Simulation summary

* CoSi (P2_13, No. 198), slip along [100] on the (001) plane, slip between atomic layers separated by 1.28 Å: LDA on r2SCAN geometries (remark: not checked against measurements) unstable stacking fault energy (relaxed only along the normal) 2454 mJ/m²
* BAs (F-43m, No. 216), 1/2[1-10](111) slip, on the shuffle plane: PBEsol on r2SCAN geometries (remark: not checked against measurements) unstable stacking fault energy (also relaxed sideways) 2732 mJ/m²
* Ag (Fm-3m), slip by 1/2[1-10] on (111): PBEsol on r2SCAN geometries (remark: not checked against measurements) unstable stacking fault energy (relaxed only along the normal) 367 mJ/m²
* Al (Fm-3m, No. 225), 1/6[11-2](111) slip, 3% compressive strain normal to the plane, including the work done against the constant normal stress: LDA on r2SCAN geometries (remark: not checked against measurements) unstable stacking fault energy (relaxed only along the normal) 224 mJ/m², fault energy after the whole slip (relaxed only along the normal) 161 mJ/m²
* CdS (P6_3mc, No. 186), 1/3[-12-10](10-10) slip, slip between the closely spaced atomic planes, d = 1.20 Å: LDA on r2SCAN geometries (remark: not checked against measurements) unstable stacking fault energy (also relaxed sideways) 1035 mJ/m²
* SiC (P63mc), slip by 1/3[2-1-10] on (0001), 4H polytype, in the shuffle set, with 2×10²⁰ free holes per cm³: HSE06 on r2SCAN geometries (remark: not checked against measurements) unstable stacking fault energy (also relaxed sideways) 4059 mJ/m²
* Ru (P6_3/mmc, No. 194), 1/3[-12-10](10-10) slip, 3% compressive strain normal to the plane, including the work done against the constant normal stress: r2SCAN (remark: not checked against measurements) unstable stacking fault energy (also relaxed sideways) 1504 mJ/m², fraction of the slip at the energy's maximum (also relaxed sideways) 0.64
* AlSb (F-43m, No. 216), 1/6[11-2](111) slip, glide-set plane, p-type with a carrier density of 2×10²⁰ cm^-3: r2SCAN (remark: not checked against measurements) unstable stacking fault energy (relaxed only along the normal) 1046 mJ/m², fraction of the slip at the energy's maximum (relaxed only along the normal) 0.5, greatest restoring stress (relaxed only along the normal) 13.33 GPa, fault energy after the whole slip (relaxed only along the normal) 26.8 mJ/m²
* W (Im-3m, No. 229), 1/2[1-11](110) slip, 2% biaxial tensile strain in the plane: RPBE on r2SCAN geometries (remark: not checked against measurements) unstable stacking fault energy (relaxed only along the normal) 1708 mJ/m²
* HfSi2 (Cmcm, No. 63), slip along [100] on the (010) plane, slip cut through an interlayer gap of 1.55 Å, lattice constants b > a > c: r2SCAN (remark: not checked against measurements) unstable stacking fault energy (relaxed only along the normal) 1918 mJ/m², fraction of the slip at the energy's maximum (relaxed only along the normal) 0.5, greatest restoring stress (relaxed only along the normal) 21.52 GPa
* CuZn (Pm-3m, No. 221), slip along [001] on the (110) plane: PBEsol on r2SCAN geometries (remark: not checked against measurements) unstable stacking fault energy (also relaxed sideways) 424 mJ/m²
* InAs (F-43m, No. 216), 1/6[11-2](111) slip, glide set, on the plane adjacent to a pre-existing intrinsic stacking fault, as in twinning: LDA on r2SCAN geometries (remark: not checked against measurements) unstable stacking fault energy (relaxed only along the normal, relative to the perfect crystal) 1109 mJ/m², fault energy after the whole slip (relaxed only along the normal, relative to the perfect crystal) 36.5 mJ/m²
* ZnSe (F-43m, No. 216), 1/2[1-10](111) slip, shuffle-set slip, in-plane biaxial strain of −2% (negative = compressive): r2SCAN (remark: not checked against measurements) unstable stacking fault energy (relaxed only along the normal) 828 mJ/m², fraction of the slip at the energy's maximum (relaxed only along the normal) 0.5, greatest restoring stress (relaxed only along the normal) 7.05 GPa
* GaP (F-43m), slip by 1/6[11-2] on (111), in the glide set, under 3% tensile strain along the plane's normal, counting the work against that constant stress: PBEsol on r2SCAN geometries (remark: not checked against measurements) unstable stacking fault energy (relaxed only along the normal) 1291 mJ/m², fault energy after the whole slip (relaxed only along the normal) 25.5 mJ/m²
* GaSb (F-43m, No. 216), 1/2[1-10](111) slip, shuffle set, normal strain of −3% (negative = compressive), energies as enthalpies at that constant normal stress: HSE06 on r2SCAN geometries (remark: not checked against measurements; the cell has little or no gap) unstable stacking fault energy (relaxed only along the normal) 1103 mJ/m²
* Hf (P6_3/mmc, No. 194), 1/3[-12-10](10-10) slip, 3% tensile strain normal to the plane, including the work done against the constant normal stress: PBEsol on r2SCAN geometries (remark: not checked against measurements) unstable stacking fault energy (relaxed only along the normal) 253 mJ/m²
* RuAl (Pm-3m), slip by 1/2[1-11] on (110), under 2% compressive biaxial strain in the plane: r2SCAN (remark: not checked against measurements; this method probably overstates the magnetism) unstable stacking fault energy (also relaxed sideways) 985 mJ/m², fraction of the slip at the energy's maximum (also relaxed sideways) 0.43
* GaAs (P6_3mc, No. 186), 1/3[2-1-10](0001) slip, on the shuffle plane: LDA on r2SCAN geometries (remark: not checked against measurements) unstable stacking fault energy (also relaxed sideways) 1117 mJ/m²
* NiAl (Pm-3m, No. 221), slip along [001] on the (100) plane: PBEsol on r2SCAN geometries (remark: not checked against measurements) unstable stacking fault energy (relaxed only along the normal) 1528 mJ/m²
* HfB2 (P6/mmm), slip by 1/3[2-1-10] on (01-11), between atomic planes 1.43 Å apart: LDA on r2SCAN geometries (remark: not checked against measurements) unstable stacking fault energy (relaxed only along the normal) 4551 mJ/m²
* ZnS (P6_3mc, No. 186), 1/3[-1-123](11-22) slip, slip between atomic layers separated by 1.22 Å: PBEsol on r2SCAN geometries (remark: not checked against measurements) unstable stacking fault energy (also relaxed sideways) 1205 mJ/m²
* RhAl (Pm-3m, No. 221), 1/2[11-1](112) slip: r2SCAN (remark: not checked against measurements; the energy rises all the way to the end) unstable stacking fault energy (relaxed only along the normal) 1567 mJ/m², fraction of the slip at the energy's maximum (relaxed only along the normal) 1
* GaN (P6_3mc, No. 186), 1/3[-12-10](10-10) slip, interplanar spacing at the slip plane 1.79 Å, 3% compressive strain normal to the slip plane, work against the constant normal stress included: HSE06 on r2SCAN geometries (remark: not checked against measurements) unstable stacking fault energy (relaxed only along the normal) 2796 mJ/m²
* InP (F-43m, No. 216), 1/2[1-10](111) slip, shuffle-type slip, interplanar direction extended by 3%, energy counted with the work against the fixed normal stress: PBEsol on r2SCAN geometries (remark: not checked against measurements) unstable stacking fault energy (also relaxed sideways) 846 mJ/m²
* Zn (P63/mmc), slip by 1/3[-12-10] on (10-10): RPBE on r2SCAN geometries (remark: not checked against measurements) unstable stacking fault energy (relaxed only along the normal) 448 mJ/m²
* BN (F-43m, No. 216), 1/2[110](001) slip, slip between atomic layers separated by 0.90 Å: LDA on r2SCAN geometries (remark: not checked against measurements) unstable stacking fault energy (relaxed only along the normal) 14229 mJ/m²
* Cu3Au (Pm-3m, No. 221), 1/2[1-10](111) slip, cut at d = 2.22 Å, normal strain ε⊥ = +3% (tension positive), with the work term of the constant normal stress included: RPBE on r2SCAN geometries (remark: not checked against measurements) unstable stacking fault energy (relaxed only along the normal) 283 mJ/m², fault energy after the whole slip (relaxed only along the normal) 70.9 mJ/m²
* Mo (Im-3m), slip by [001] on (100): RPBE on r2SCAN geometries (remark: not checked against measurements) unstable stacking fault energy (relaxed only along the normal) 2696 mJ/m²
* TiAl (P4/mmm, No. 123), 1/6[11-2](111) slip, 3% tensile strain normal to the plane, including the work done against the constant normal stress: LDA on r2SCAN geometries (remark: not checked against measurements) unstable stacking fault energy (relaxed only along the normal) 284 mJ/m², fault energy after the whole slip (relaxed only along the normal) 186 mJ/m²
* Al3Sc (Pm-3m, No. 221), 1/6[11-2](111) slip, slip between atomic layers 2.38 Å apart, 2% in-plane biaxial compression: RPBE on r2SCAN geometries (remark: not checked against measurements) unstable stacking fault energy (relaxed only along the normal) 500 mJ/m², fault energy after the whole slip (relaxed only along the normal) 449 mJ/m²
* InSb (F-43m, No. 216), 1/2[110](001) slip, slip between atomic layers separated by 1.64 Å: PBEsol on r2SCAN geometries (remark: not checked against measurements) unstable stacking fault energy (relaxed only along the normal) 1002 mJ/m²
* Re (P63/mmc), slip by 1/3[-12-10] on (10-11): LDA on r2SCAN geometries (remark: not checked against measurements) unstable stacking fault energy (also relaxed sideways) 1274 mJ/m²